When the second transition state in the aqueous cleavage of the Si-Cl bond of Si(OH)3-Cl by water (3 further explicit waters, in pure water, associative path; at this point: Si-Cl breaks) is calculated with ωB97M-V/SMD//B3LYP-D4, the WBI(Si–Cl_leaving) is 0.31, the IAO net charge q(Si) of the central atom is 1.86 e and the intrinsic atomic orbital (IAO) charge of the departing chlorine is -0.72 e. We ran ωB97M-V/SMD//B3LYP-D4 on the second transition state in the aqueous cleavage of the Si-Cl bond of Si(SiH3)3-Cl (a cluster model of silicon after a halogen's etch) by water (helped by NH3) (3 further explicit waters, etchant at 1 mol/L, associative path; at this point: Si-Cl breaks and 2 H transfers) and found that its WBI(Si–Cl_leaving) is 0.20, its IAO net charge q(Si) of the central atom is 0.40 e and its intrinsic atomic orbital (IAO) charge of the departing chlorine is -0.73 e. When the second transition state in the aqueous cleavage of the Si-Cl bond of SiCl2(OH)-Cl by acid hydrolysis with H3O⁺ (3 further explicit waters, etchant at 1 mol/L, associative path; at this point: H transfer) is calculated with ωB97M-V/SMD//B3LYP-D4, the WBI(Si–Cl_leaving) is 0.81, the IAO net charge q(Si) of the central atom is 1.44 e and the intrinsic atomic orbital (IAO) charge of the departing chlorine is -0.38 e. We ran ωB97M-V/SMD//B3LYP-D4 on the intermediate in the aqueous cleavage of the Si-Cl bond of SiCl3-Cl by HF2⁻ (3 further explicit waters, etchant at 1 mol/L, associative path; at this point: adduct) and found that its WBI(Si–Cl_leaving) is 0.80, its IAO net charge q(Si) of the central atom is 1.29 e, its intrinsic atomic orbital (IAO) charge of the departing chlorine is -0.38 e and its Si-F WBO (newly formed bond) is 0.48. We ran ωB97M-V/SMD//B3LYP-D4 on the intermediate in the aqueous cleavage of the Si-Cl bond of Si(SiH3)3-Cl (a cluster model of silicon after a halogen's etch) by F⁻ (3 further explicit waters, etchant at 1 mol/L, associative path; at this point: adduct) and found that its WBI(Si–Cl_leaving) is 0.24, its IAO net charge q(Si) of the central atom is 0.47 e, its intrinsic atomic orbital (IAO) charge of the departing chlorine is -0.71 e and its Si-F WBO (newly formed bond) is 0.46. We ran ωB97M-V/SMD//B3LYP-D4 on the first transition state in the aqueous cleavage of the Si-Cl bond of SiCl2(OH)-Cl by water (3 further explicit waters, in pure water, associative path; at this point: Si-O forms) and found that its WBI(Si–Cl_leaving) is 0.83, its IAO net charge q(Si) of the central atom is 1.40 e, its intrinsic atomic orbital (IAO) charge of the departing chlorine is -0.35 e and its Wiberg bond index of the forming Si–O bond is 0.19. We ran ωB97M-V/SMD//B3LYP-D4 on the transition state in the aqueous cleavage of the Si-Cl bond of Si(OSiH3)(OH)2-Cl (a cluster model of SiO2 with leftover Cl) by OH⁻ (3 further explicit waters, etchant at 1 mol/L, direct path with no adduct; at this point: Si-O forms and Si-Cl breaks) and found that its WBI(Si–Cl_leaving) is 0.56, its IAO net charge q(Si) of the central atom is 1.73 e, its intrinsic atomic orbital (IAO) charge of the departing chlorine is -0.56 e and its Wiberg bond index of the forming Si–O bond is 0.24. We ran ωB97M-V/SMD//B3LYP-D4 on the first transition state in the aqueous cleavage of the Si-Cl bond of Si(OH)3-Cl by F⁻ (3 further explicit waters, etchant at 1 mol/L, associative path; at this point: Si-F forms) and found that its WBI(Si–Cl_leaving) is 0.75, its IAO net charge q(Si) of the central atom is 1.77 e, its intrinsic atomic orbital (IAO) charge of the departing chlorine is -0.45 e and its Wiberg bond index of the forming Si–F bond is 0.17.